Q: What does BEEF-vdW + harmonic transition-state theory on rescaled rev-vdW-DF2 geometries and vibrations give for nitrogen diffusion from below toward the Ir(111) surface (10.3 N/nm² adlayer (6/cell), weakest-bound atom, 2.15–4.3 Å deep → subsurface ≤ 2.15 Å deep, most stable site of each range, rest on the surface) (remark: not checked against measurements)?
A: The log10 of the rate constant in s⁻¹ (200 °C) is 0.5, the log10 of the rate constant in s⁻¹ (300 °C) is 2.8 and the log10 of the rate constant in s⁻¹ (400 °C) is 4.3.

Task: estimate the rev-vdW-DF2 + harmonic transition-state theory result for carbon diffusion from below toward the Rh(111) surface (carbon at 1.8 atoms per nm², moving from its lowest energy minimum at depths of 2.15 to 4.3 Å to its lowest at depths up to 2.15 Å).
Answer: log10 of the rate constant in s⁻¹ (200 °C) -10.3, log10 of the rate constant in s⁻¹ (300 °C) -6.3 and log10 of the rate constant in s⁻¹ (400 °C) -3.4

Q: What does BEEF-vdW + harmonic transition-state theory on rescaled rev-vdW-DF2 geometries and vibrations give for F diffusion toward the bulk at the Mo(110) surface (the most weakly bound atom of an adsorbed layer of 5.3 F atoms/nm² (3 per cell), with the others left on the surface, from its most stable site on the surface to that 2.15 to 4.3 Å deep) (remark: not checked against measurements; the saddle leads to a state with another adatom moved)?
A: The log10 of the rate constant in s⁻¹ (200 °C) is -50.9, the log10 of the rate constant in s⁻¹ (300 °C) is -39.9 and the log10 of the rate constant in s⁻¹ (400 °C) is -32.2.

Q: What does rev-vdW-DF2 + harmonic transition-state theory give for outward fluorine transport at the TiSi2(111) surface (C54 phase, Si termination) (axes a < b < c, the most weakly bound atom of an adsorbed layer of 10.3 F atoms/nm² (7 per cell), with the others left on the surface, from its most stable site 2.15 to 4.3 Å deep to that up to 2.15 Å deep) (remark: not checked against measurements; the clean surface is partly reconstructed; the layer reconstructs the surface, and other reconstructions may be lower; metastable, as a structure with a displaced host atom lies lower; the saddle leads to a state with a displaced host atom)?
A: The log10 of the rate constant in s⁻¹ (200 °C) is 11.3, the log10 of the rate constant in s⁻¹ (300 °C) is 11.6 and the log10 of the rate constant in s⁻¹ (400 °C) is 11.8.

Q: What does transition-state theory on r2SCAN+rVV10 give for the reaction B-N + H2O → B-OH + H-N of one molecule with one B-N bond in SiBCN (amorphous, 8 at% H, model formula Si28B24N54C8H10) (representative site, bond length 1.51 Å, first shell of attacked B: 2 N + 1 C, first shell of leaving N: 1 B + 2 Si at 124° and 140° to the bond) (remark: not checked against measurements; the glass is a bond-switching model; this glass's gap and easiest reactions may be those of defects; may be several orders of magnitude too high; no tunnelling or back reaction)?
A: The log10 of the rate constant in s⁻¹ (once the molecule is beside the bond, 25 °C) is -10.1 and the log10 of the rate per bond in s⁻¹ (in equilibrium with the gas at 1 bar, 25 °C) is -10.2.

Task: estimate the RPBE + harmonic transition-state theory on rescaled rev-vdW-DF2 geometries and vibrations result for H diffusion toward the bulk at the Cu(100) surface (H coverage 1.7 atoms/nm², from the most stable surface site to the most stable subsurface site up to 2.15 Å deep, tunneling neglected).
Answer: log10 of the rate constant in s⁻¹ (200 °C) 2.0, log10 of the rate constant in s⁻¹ (300 °C) 3.9 and log10 of the rate constant in s⁻¹ (400 °C) 5.2